Simulation summary

When CH3CH2I* dissociation to CH3CHI* + H* on CH2CHCH2/Rh(111) with 3.0 CH2CHCH2 species/nm² (lateral cell area: 1.01 nm²) is calculated with harmonic transition-state theory on rev-vdW-DF2 (remark: this method missed its lab check on clean surfaces' barriers; the barrier may be too high, as the path starts above the reactants' lowest state), the log10 of the forward rate coefficient in s⁻¹ at 200 °C is 2.9, the log10 of the forward rate coefficient in s⁻¹ at 300 °C is 4.5 and the log10 of the forward rate coefficient in s⁻¹ at 400 °C is 5.7.